We ran r²SCAN on the Fᵢ defect in wurtzite GaN (P6₃mc, No. 186) (q = -1) (remark: such values missed their lab check, which had only other elements) and found that its mean initial-state Ga 2p binding energy shift of 3 atoms at 2.0 Å from the defect centre, relative to the pristine crystal is -0.59 eV, its mean initial-state Ga 2p binding energy shift of 3 atoms at 2.6 Å from the defect centre, relative to the pristine crystal is -0.36 eV and its mean initial-state Ga 2p binding energy shift of 3 atoms at 3.8 Å from the defect centre, relative to the pristine crystal is -0.43 eV.
When the Ge_{Ga}–Oᵢ center in beta-Ga₂O₃ (charge state +1, Ga site with 6 O neighbours at 1.94–2.08 Å and O site with 3 Ga neighbours at 1.84–1.94 Å) is calculated with r²SCAN (remark: such values missed their lab check, which had only other elements), the initial-state ΔBE(Ga 2p) vs. defect-free crystal (single atom at r = 2.8 Å from defect center) is 0.36 eV, the initial-state ΔBE(Ga 2p) vs. defect-free crystal (single atom at r = 3.0 Å from defect center) is 0.50 eV, the initial-state ΔBE(Ga 2p) vs. defect-free crystal (single atom at r = 3.1 Å from defect center) is 0.59 eV, the initial-state ΔBE(Ga 2p) vs. defect-free crystal (single atom at r = 3.5 Å from defect center) is 0.32 eV and the initial-state ΔBE(Ga 2p) vs. defect-free crystal (single atom at r = 3.6 Å from defect center) is 0.37 eV.